Simulation summary

Formula & Space group & Case & Theory & Remark & Result & lab value \\
\hline
monoclinic Bi$_4$SSe$_3$Te$_2$ & C2/m & - & PBE+D3(BJ) & - & E$_{form}$ -0.36 eV atom⁻¹ & - \\
1T-SnSe$_2$ & - & 2D sheet, 1 ML & HSE06@PBE & - & electron affinity 5.03 eV & SnSe2 (P-3m1): electron affinity = 5.18 eV (n-type) \\
orthorhombic Ru$_2$Rh & Cmcm & - & PET-OMat-S (machine-learned potential) & - & volume 13.8 Å3/atom & - \\
TaNb2N3 & R32 & - & PET-OMAD-S (machine-learned potential) & - & volume 10.7 Å3/atom & - \\
CdMg3F8 & C2/m & O substituting for F (site 3 of 3), 6.25% O & DFT-PBEsol & - & total magnetization of the cell 1 Bohr magnetons; largest local magnetic moment (spin contribution) 0.720 Bohr magnetons & - \\
Nb2Cr2CN & P4mm & W substituting for Nb (next to 4 C and 1 N), 1 in 8 & DFT (r2SCAN) & - & average DOS within approximately ±0.4 eV of the Fermi level 0.412 states/eV per atom & - \\
GaAlAsSb & P3m1 & O substituting for As (next to 4 Al), 25% O & DFT (LDA) & doubtful & total magnetization of the cell 0.074 Bohr magnetons; largest local magnetic moment (spin contribution) 0.026 Bohr magnetons & - \\
tetragonal YInGa$_2$N$_4$ & I-4 & Ca substitutional on Y, 1 in every 4 substituted & DFT-PBEsol & - & total magnetization of the cell 1 Bohr magnetons; largest local magnetic moment (spin contribution) 0.165 Bohr magnetons & - \\
SiSn & P63mc & (10-10) surface, 11.1 Å film, hydrogen-capped & HSE06@PBE & - & electron affinity 3.39 eV & - \\
Al3NPAs & P3m1 & Te substituting for P, 1 in 4 & DFT-PBE & doubtful & total magnetization of the cell 0.083 Bohr magnetons; largest local magnetic moment (spin contribution) 0.008 Bohr magnetons & - \\
trigonal Al$_2$PSb & P3m1 & neutral Al vacancy (next to 1 P and 3 Sb), 36-atom cell, chemical potentials of the pure elements & rev-vdW-DF2 & doubtful: it includes the strain energy of another functional's geometry & formation enthalpy 1.46 eV & - \\
SnSi5GeC5 & Pm & - & DFT (LDA) & doubtful: it includes the strain energy of another functional's geometry & excess enthalpy over a mechanical mixture of Pm SnSi$_5$Ge$_6$ and Pm SnSi$_5$C$_6$ 233.7 meV atom⁻¹ & - \\
rhombohedral ScBiFe$_2$O$_6$ & R3 & Al substitutional on Fe (3-fold site), 1 in every 8 substituted & DFT-PBEsol & - & theoretical largest eigenvalue gap in the neighborhood of the Fermi level 0.881 eV; theoretical electronic gap between occupied and empty levels 0.881 eV & - \\
rhombohedral CdP$_2$SnS$_6$ & R-3 & 2D sheet, 1 ML & DFT (LDA) & - & electron affinity 3.95 eV & - \\
monoclinic W$_3$MoSe$_4$Te$_3$S & Pm & - & HSEsol & - & theoretical band-gap energy 1.07 eV & - \\
rhombohedral Cd$_2$Zn$_3$S$_5$(11-20) surface & R3m & d$_{slab}$ = 5.9 Å & PBE+D3(BJ) & - & electron affinity 3.75 eV & - \\
monoclinic SiGe$_2$N$_4$(010) surface & P2$_1$/m & d$_{slab}$ = 6.0 Å & DFT-PBEsol & - & electron affinity 4.79 eV & - \\
orthorhombic Al$_5$P$_3$As$_2$(100) surface & Imm2 & d$_{slab}$ = 5.9 Å & DFT-PBEsol & - & nearest-neighbor distance averaged over all atoms 2.369 Å; slab thickness d between the centres of the outermost atoms 4.456 Å; minimum atomic pair distance r$_{min}$ 2.328 Å & - \\
monoclinic SiGe & Cm & neutral Si vacancy (next to 1 Ge and 3 Si), 36 atoms per supercell & GFN1-xTB (tight binding) & - & theoretical largest eigenvalue gap in the neighborhood of the Fermi level 0.227 eV; theoretical electronic gap between occupied and empty levels 0.000 eV & Si0.5Ge0.5 (alloy, amorphous): optical gap = 1.43 eV (film, hydrogenated a-Si,Ge:H, about 50 at.% Ge, magnetron sputtered, Tauc plot) \\
TiO$_2$(B) & - & - & DFT-PBEsol & - & E$_{form}$ -3.16 eV atom⁻¹ & TiO2 (phase not stated): formation enthalpy = -939.7 kJ/mol (298.15 K) \\
tetragonal Zr$_3$Si$_2$ & P4/mbm & - & DFT (LDA) & - & volume 17.8 Å3/atom & - \\
rhombohedral KCd$_4$P$_3$ & R-3m & Ag substitutional on Cd (3-fold site), biaxial ε$_∥$ = -3% on (0001), 25% Ag & DFT-PBEsol & - & unit cell dimension a 4.199 Å; unit-cell parameter c 36.14 Å; doped-site bond distance d$_{avg}$, averaged over the 3 nearest neighbours 2.442 Å; atomic volume change ΔΩ/Ω$_0$ 0.604 % & - \\
orthorhombic Ga$_3$Al$_2$Sb$_5$(100) surface & Imm2 & d$_{slab}$ = 4.3 Å & hybrid DFT (HSE06) & - & electron affinity 3.60 eV & - \\
monoclinic WMoS$_2$Se$_2$ & Cm & 2D sheet, 2L & DFT (LDA) & doubtful & VBM depth below vacuum 5.00 eV & - \\
tetragonal Mg$_2$SnSiP$_4$ & I-4 & - & DFT-PBE & - & E$_{form}$ -0.38 eV atom⁻¹ & - \\
VZn3 & Pm-3m & (111) surface, 8.7 Å film & SevenNet-0 (machine-learned potential) & - & E$_{surf}$ 1.13 J/m² & - \\
rhombohedral PdPtTe$_2$(11-20) surface & R3m & d$_{slab}$ = 6.0 Å & DFT (LDA) & - & vacuum work function 5.09 eV & - \\
Mo & Im-3m & - & DFT-PBEsol & - & average DOS within approximately ±0.2 eV of the Fermi level 0.620 states/eV per atom; Fermi velocity averaged over the Fermi surface 7.913 10⁵ m/s & - \\
CsCl-type CsAu(110) surface & - & d$_{slab}$ = 12.4 Å & DFT-PBE & - & E$_{surf}$ 0.13 J/m² & - \\
AlH3 & Pnnm & (010) surface, 3.7 Å film & DFT-PBE & - & VBM depth below vacuum 6.24 eV & - \\
Fe2SeTe & P-6m2 & (11-20) surface, 3.9 Å film & DFT-PBE & doubtful: it includes the strain energy of another functional's geometry & E$_{surf}$ 0.55 J/m² & - \\
triclinic Al$_2$GaPAs$_2$ & P1 & - & PBE+D3 & doubtful: it includes the strain energy of another functional's geometry & E$_{form}$ -0.49 eV atom⁻¹ & - \\